1. amorphous InGaZnO4 of low density (5.53 g/cm³), O atom (of a hydroxyl; neighbours In at 2.18 Å (which has 5 O), In at 2.30 Å (5 O), In at 2.35 Å (6 O); H at 0.977 Å; 0.98 Å from the defect) at interstitial H (charge +1; as a hydroxyl; nearest metals In at 2.6 Å, In at 2.6 Å, In at 2.7 Å, Ga at 2.8 Å and Ga at 2.8 Å), 1 eV broadening, energy scale calibrated to ZnO's measured peak: r2SCAN with a full core hole (remark: such values missed their lab check; a learned potential made the glass; includes a lasting rearrangement of the glass) oxygen K-edge XAS onset (0.25 Mb cross-section threshold) 533.24 eV, spectral centroid E_c of the oxygen K-edge absorption in the range 528 to 548 eV 539.20 eV, O K-edge XAS peak position (1st of 3 peaks) 536.1 eV, O K-edge photoabsorption peak location (no. 2 of 3) 538.6 eV, position of the 3rd of 3 oxygen K-edge X-ray absorption peaks 546.6 eV
2. amorphous In-Ga oxide (In:Ga = 1:5), O atom (neighbours Ga at 1.82 Å (which has 4 O), Ga at 1.96 Å (5 O), In at 2.04 Å (5 O)), defect-free, quenched sample 3, 1 eV broadening, energy scale calibrated to ZnO's measured peak: r2SCAN with a full core hole (remark: such values missed their lab check; a learned potential made the glass) oxygen K-edge XAS onset (0.25 Mb cross-section threshold) 532.14 eV, spectral centroid E_c of the oxygen K-edge absorption in the range 528 to 548 eV 538.96 eV, O K-edge XAS peak position (1st of 2 peaks) 534.8 eV, O K-edge photoabsorption peak location (no. 2 of 2) 539.5 eV
3. amorphous In-Zn oxide (In:Zn = 1:2), O atom (neighbours Zn at 1.91 Å (which has 4 O), Zn at 2.00 Å (5 O), In at 2.11 Å (6 O), Zn at 2.40 Å (5 O)), defect-free, quenched sample 3, 1 eV broadening, energy scale calibrated to ZnO's measured peak: LAK with a full core hole on r2SCAN geometries (remark: such values missed their lab check; a learned potential made the glass) oxygen K-edge XAS onset (0.25 Mb cross-section threshold) 531.83 eV, spectral centroid E_c of the oxygen K-edge absorption in the range 528 to 548 eV 538.28 eV, O K-edge XAS peak position (1st of 2 peaks) 534.2 eV, O K-edge photoabsorption peak location (no. 2 of 2) 539.5 eV
4. amorphous In-Zn oxide (In:Zn = 5:1), O atom (neighbours In at 1.99 Å (which has 4 O), In at 2.15 Å (5 O), In at 2.21 Å (5 O); 1.94 Å from the defect) at an O vacancy (charge +2; the missing O was bonded to 3 In; nearest metals In at 1.9 Å, In at 2.0 Å, In at 2.2 Å, In at 3.7 Å and In at 3.9 Å), 1 eV broadening, energy scale calibrated to ZnO's measured peak: r2SCAN with half a core hole (remark: such values missed their lab check; a learned potential made the glass) oxygen K-edge XAS onset (0.25 Mb cross-section threshold) 530.50 eV, spectral centroid E_c of the oxygen K-edge absorption in the range 528 to 548 eV 537.92 eV, O K-edge XAS peak position (1st of 3 peaks) 532.7 eV, O K-edge photoabsorption peak location (no. 2 of 3) 536.1 eV, position of the 3rd of 3 oxygen K-edge X-ray absorption peaks 540.0 eV